compound; space group; system; method; remark; result
β-Si3N4; P63/m; interstitial H, charge +1, no free-carrier scattering, 1e20 defects/cm³, 300 K, relaxation-time approximation; r2SCAN + T-matrix and Boltzmann transport; "this method missed its lab check on dopants that give free carriers; the defect's scattering is probably a little low; this method makes the pure crystal's conductivity far too high"; "phonon frequency (below which 50% of the heat is carried) 4.5 THz; phonon mean free path (below which 50% of the heat is carried) 300 nm"
cleavage of the Si–Ge bond by aqueous OH⁻ in the SiH2(OH)-GeH3 cluster model of SiGe; -; associative attack at 1 molar etchant, with 3 more water molecules included explicitly; ωB97M-V/C-PCM//B3LYP-D4; "this method missed its lab check; the change with temperature is unreliable; ωB97M-V's barriers for Ge and SiGe are far above those from measured etch rates"; log10 of the Eyring rate per bond in s⁻¹ (80 °C, 1 mol/L of etchant) 4.4
reaction AuI2(g) → AuI(g) + I(g); -; -; B2GP-PLYP-D3(BJ)//ωB97X-D3(BJ); not checked against measurements; bond dissociation energy at 0 K 1.96 eV
reaction MoCp2Cl2* + Zn* → MoCp2Cl* + ZnCl* on Mo(110); -; -; rev-vdW-DF2; this method puts whole depositions too far uphill; reaction energy (each species adsorbed separately) -2.65 eV
gaseous Li(dmae); -; dmae: 2-dimethylaminoethoxo; PBE0-D3(BJ); -; "Li-O distance (centre to ligand) 1.696 Å; Li-N distance (centre to ligand) 2.034 Å; intrinsic atomic orbital charge on the central Li 0.87 e; Bader charge on the central Li 0.90 e"
wurtzite CoO(0001) with 5.7 bridging OH per nm² (a model of cobalt's native oxide); -; "reaction [C6H5N]H* + Ru(EtCp)2 → [C6H5N]Ru(EtCp)* + EtCpH (Ru(EtCp)2 = bis(ethylcyclopentadienyl)ruthenium) at a full inhibitor layer of aniline (bound by aniline + OH* → C6H6N* + H2O; 3.6 per nm²), 1.40 nm² cell, gas at 10 Pa"; transition-state theory on r2SCAN+rVV10; "not checked against measurements; from a constrained structure, not a true saddle; with estimated vibrations"; "log10 of the prefactor of the reaction from the adsorbed state in s⁻¹ (250 °C) 13.3; log10 of the rate constant of the reaction from the adsorbed state in s⁻¹ (250 °C) -39.1"
Ba–Tl pair (neutral atoms, isolated); -; Φ = V/VC, with VC the bare-nucleus Coulomb repulsion, lowest electronic state found; scalar-relativistic r2SCAN; "not checked against measurements; lacks spin-orbit coupling, which matters here"; "screening function (2 Å apart) 0.000267; screening function (2.2 Å apart) 0.000135; screening function (2.4 Å apart) 4.99e-05; screening function (2.6 Å apart) -2.96e-06; screening function (2.8 Å apart) -3.38e-05"
amorphous 5:1:3 indium-gallium-zinc oxide; -; "Ga atom (bonded to 4 O; 2.79 Å from the defect) at an O vacancy (charge 0; the missing O was bonded to 2 In, 1 Ga and 1 Zn; nearest metals In at 1.6 Å, In at 2.0 Å, Zn at 2.5 Å, Ga at 2.8 Å and Zn at 3.6 Å)"; HSE06 on r2SCAN geometries; "such values missed their lab check; a learned potential made the glass"; quadrupole coupling C_Q of ⁷¹Ga 18.1 MHz